Q: What does r2SCAN on HSE06 geometries give for the vacancy–S complex (VB–SN) in c-BN (charge -1, spin 1/2, about C3v symmetry, nucleus: B with 3 N at 1.54 to 1.57 Å and 1 S at 1.84 Å, 1.84 Å from the atom with the most spin, mean of 3 alike) (remark: in a test radical the isotropic part was over 25% off the all-electron value)?
A: The isotropic hyperfine parameter a for ¹¹B is -3.41 MHz and the ¹¹B anisotropic hyperfine constant b (A∥ = a + 2b) is 1.25 MHz.